Simulation summary

excess boron atom in a-Ti35Al15N50, mean over cells, at the highest saddle of the easiest endless path / r2SCAN meta-GGA (remark: a learned potential made the glass) / distance from B to the nearest host atom: 1.39 Å / coordination number of B: 4.7